{"compound": "non-crystalline InGaZnO4 formed by cooling at 270 kelvin per picosecond", "system": "Ga atom (bonded to 5 O at 1.91 to 1.98 Å), defect-free, quenched sample 5", "method": "HSE06 on r2SCAN geometries", "remark": "such values missed their lab check; a learned potential made the glass", "quadrupole coupling C_Q of ⁷¹Ga [MHz]": 20.9}